{"compound": "an O vacancy with added NH near the interface of amorphous HfO2 on amorphous In2O3", "system": "1.0 Å into the amorphous HfO2 from interface 1", "method": "HSE06 hybrid DFT", "remark": "one site in one model; the passivant doesn't stay bonded at the defect; its depth differs with its charge; this method missed its lab check", "Fermi level above the amorphous In2O3 VBM at which charge states +4 and +3 have equal formation energy [eV]": 1.30, "Fermi level above the amorphous In2O3 VBM at which charge states +3 and +1 have equal formation energy [eV]": 1.54}